formula & space group & case & method & result & measured \\
\hline
Sc5InN6 & Pmmm & As substituting for N (site 2 of 4), 1 in 12 & r2SCAN & unit-cell parameter a 3.317 angstrom; lattice constant b 4.452 angstrom; unit-cell edge length c 10.24 angstrom; mean dopant–neighbour distance over the 6 closest atoms 2.658 angstrom; relative change in volume per atom 8.735 % & - \\
hexagonal Hf6NiSi2 & P-62m, #189 & Al_Si, 1-in-6 replacement & r2SCAN & unit-cell parameter a 7.528 angstrom; unit-cell edge length c 3.424 angstrom; mean dopant–neighbour distance over the 9 closest atoms 2.905 angstrom; relative change in volume per atom 0.794 % & - \\
orthorhombic CsMg2Zn2As3 & Pmmm, #47 & - & r2SCAN & unit-cell parameter a 4.211 angstrom; lattice constant b 4.412 angstrom; unit-cell edge length c 10.78 angstrom & - \\
orthorhombic ordered AlAs0.5Sb0.5 & Amm2, #38 & - & PBEsol & unit-cell parameter a 15.91 angstrom; lattice constant b 5.394 angstrom; unit-cell edge length c 5.723 angstrom; mass per unit volume 5.085 g/cc; average nearest-neighbor distance ⟨dNN⟩ 2.648 angstrom; minimum interatomic distance 2.597 angstrom & - \\
rhombohedral Li8TaO6 & R-3, #148 & - & r2SCAN & unit-cell parameter a 5.397 angstrom; unit-cell edge length c 15.31 angstrom & - \\
cubic V6WGe & Pm-3, #200 & Mo_W, 1-in-4 replacement & r2SCAN & unit-cell parameter a 4.785 angstrom; mean dopant–neighbour distance over the 12 closest atoms 2.668 angstrom; relative change in volume per atom -0.119 % & - \\
GeS2 & I-42d & Pd substituting for Ge, 1 in 10 & r2SCAN & unit-cell parameter a 5.775 angstrom; unit-cell edge length c 8.734 angstrom; mean dopant–neighbour distance over the 4 closest atoms 2.286 angstrom; relative change in volume per atom 0.184 % & - \\
K2NiF4-type Ca2SiO4 & - & - & PBEsol & unit-cell parameter a 3.565 angstrom; unit-cell edge length c 11.58 angstrom & a = 3.564, c = 11.66 Å (K2NiF4 type, synthesized at 22-26 GPa, powder X-ray diffraction) \\